{"formula": "HfSi2", "sg": "Cmcm", "case": "Hf vacancy", "xc": "PBEsol + dilute-defect thermodynamics", "remark": "the same calculation in r2SCAN missed its lab check on diffusion in compounds", "effective formation energy at 300 °C in the stoichiometric crystal [eV]": 0.83, "E_f^eff (300 °C, 0.2 at.% excess Hf) [eV]": 2.48, "E_f^eff (300 °C, 0.2 at.% excess Si) [eV]": 0.00}
{"formula": "InGaZnO₄ (indium gallium zinc oxide)", "sg": "P2/m", "case": "oxygen–gallium divacancy (VO–VGa), cations ordered, O site, first shell of 2 Ga + 2 Zn with mean distance 2.03 Å, m_tot = 1 μB at q = +2 and 2 μB at q = +1, metastable (not lowest-energy) state at q = +1", "xc": "r2SCAN", "remark": "one charge is never the lowest (negative U); a lower electronic state was found; one charge would lose its carrier to a band; such values missed their lab check", "relaxation energy in charge state +2, from the equilibrium geometry of charge state +1 [eV]": 1.13, "Huang–Rhys factor in charge state +2, starting from the geometry of charge state +1": 44, "effective phonon energy ħΩ in charge state +2, along the +2/+1 configuration coordinate [meV]": 22, "effective phonon energy ħΩ in charge state +1, along the +2/+1 configuration coordinate [meV]": 16, "full width at half maximum of the emission band at 0 K for hole capture at charge +1 [eV]": 0.48}